First-principles data

| Compound | Case | Theory | Remark | Result |
|---|---|---|---|---|
| bare Ru(0001) surface | reaction Ru(tmm)(CO)3 → C7H5O3Ru* + H* (by C-H scission; Ru(tmm)(CO)3 = tricarbonyl(trimethylenemethane)ruthenium) at a full inhibitor layer of FC6H4NH2 (bound by FC6H4NH2 → C6H5NF* + ½ H2; 2.5 per nm²), less one molecule per cell,, supercell area of 1.57 nm² | optB88-vdW//r²SCAN+rVV10 | not checked against measurements; the top may be a constrained point on the way into the layer | transition-state energy relative to the separated reactants -0.09 eV; change in transition-state energy on inhibition, inhibited minus uninhibited, most favourable site on each surface 2.63 eV |
| W(110), with half a layer of O in threefold hollows (2×1) | reaction [C4H9S]* + Hf(NMe2)4 → NMe2* + [C4H9S]Hf(NMe2)3 (Hf(NMe2)4 = tetrakis(dimethylamido)hafnium) at a full inhibitor layer of butanethiol (bound by BuSH → C4H9S* + ½ H2; 5.3 per nm²), less one molecule per cell,, 1.70 nm² cell | rev-vdW-DF2//r²SCAN+rVV10 | not checked against measurements; from a constrained structure, not a true saddle; the reference layer relaxed to a lower form | transition-state energy relative to the separated reactants 2.82 eV; activation barrier relative to the adsorbed state 3.35 eV |
| bare Cu(100) surface | reaction Ru(EtCp)2 → C14H17Ru* + H* (by C-H scission; Ru(EtCp)2 = bis(ethylcyclopentadienyl)ruthenium), supercell area of 1.01 nm² | r²SCAN+rVV10 | this method missed its lab check on barriers | transition-state energy relative to the separated reactants -0.12 eV |
| amorphous HfO2 with 6.7 OH per nm² | reaction O-H* + InMe3 → O-InMe2* + CH4 (InMe3 = trimethylindium) at a full inhibitor layer of aniline (bound by aniline + OH* → C6H6N* + H2O; 4.2 per nm²), less one molecule per cell,, 1.19 nm² cell | ωB97M-V//r²SCAN+rVV10 | not checked against measurements; one patch of a glass that a learned potential made | transition-state energy relative to the separated reactants -0.37 eV; activation barrier relative to the adsorbed state 0.51 eV; change in transition-state energy on inhibition, inhibited minus uninhibited, most favourable site on each surface 0.22 eV; reaction energy from the separated reactants to the adsorbed products -2.20 eV; reaction energy between isolated reactants and isolated products -1.98 eV |
| TiN(100) (clean surface) | reaction [C3H4F3S]* + MoCl5 → Cl* + [C3H4F3S]MoCl4 at a full inhibitor layer of CF3C2H4SH (bound by CF3C2H4SH → C3H4SF3* + ½ H2; 5.6 per nm²), less one molecule per cell,, supercell area of 1.78 nm² | r²SCAN+rVV10 | not checked against measurements; from a constrained structure, not a true saddle; the top may be a constrained point on the way into the layer | transition-state energy relative to the separated reactants 0.47 eV |
| bare W-terminated WC(0001) | reaction Ru(tmm)(CO)3 → Ru(tmm)(CO)2* + CO* (Ru(tmm)(CO)3 = tricarbonyl(trimethylenemethane)ruthenium) at a full inhibitor layer of aniline (bound by aniline → C6H6N* + ½ H2; 3.4 per nm²), less one molecule per cell,, supercell area of 0.88 nm² | optB88-vdW//r²SCAN+rVV10 | not checked against measurements; a higher saddle may lie on the way; a spectator ligand has slipped on or left its metal; the layer has a lower form | transition-state energy relative to the separated reactants -1.23 eV; activation barrier relative to the adsorbed state 0.47 eV; change in transition-state energy on inhibition, inhibited minus uninhibited, most favourable site on each surface 3.99 eV |
| amorphous Al2O3 with 7.2 OH per nm² | reaction O-H* + ZnEt2 → O-ZnEt* + C2H6 (ZnEt2 = diethylzinc) at a full inhibitor layer of (dimethylamino)trimethylsilane (bound by SiMe3(NMe2) + H* → SiC3H9* + C2H7N; 2.7 per nm²), less one molecule per cell,, 1.11 nm² cell | optB88-vdW//r²SCAN+rVV10 | not checked against measurements; one patch of a glass that a learned potential made; the slab has a lower form | transition-state energy relative to the separated reactants -0.83 eV; activation barrier relative to the adsorbed state 0.45 eV; change in transition-state energy on inhibition, inhibited minus uninhibited, most favourable site on each surface -0.20 eV; reaction energy from the separated reactants to the adsorbed products -2.69 eV; reaction energy between isolated reactants and isolated products -2.14 eV |
| methylated amorphous SiO2 (a model of SiOCH), with 2.8 Si-CH3 and 1.4 OH per nm² | reaction O-H* + Si(nBu)(OH)3 → O-Si(nBu)(OH)2* + H2O (Si(nBu)(OH)3 = butyltrihydroxysilane), 1.45 nm² cell | ωB97M-V//r²SCAN+rVV10 with a CCSD(T) cluster correction | r2SCAN+rVV10 missed its lab check on barriers; one patch of a glass that a learned potential made; the slab may have a lower form | transition-state energy relative to the separated reactants 0.32 eV |